| formula | space group | system | method | remark | surface energy [J/m2] |
|---|---|---|---|---|---|
| Nb4Mo | I4/m | (110) surface, 20.6 Å film | HSE06 | doubtful: it includes the strain energy of another functional's geometry | 2.5 |
| Al1 Cu1 Lu1 (10-10) surface | P-62m, no. 189 | 12.1 Å film | r²SCAN+SOC | doubtful: it includes the strain energy of another functional's geometry | 1.7 |